Computed values

orthorhombic Sr4In2Zn6Sn3Ge5 [Fmm2, no. 42] (biaxial ε∥ = -0.75%, (001) plane) was studied in GGA-PBEsol, where its strain energy per atom equals 0.913 meV atom⁻¹ and its mean in-plane stress σ∥ (positive = tensile) equals -0.907 GPa.